Sr₅V₃O₁₂F [P6₃/m, #176], La_Sr center, 4f (1/3, 2/3, z) with z = 0.0 by r2SCAN with HSE06 band edges (remark: further charges may be stable) -> (0/+) level relative to the valence band maximum 4.68 eV, (0/+) level's depth below the conduction band minimum 0.98 eV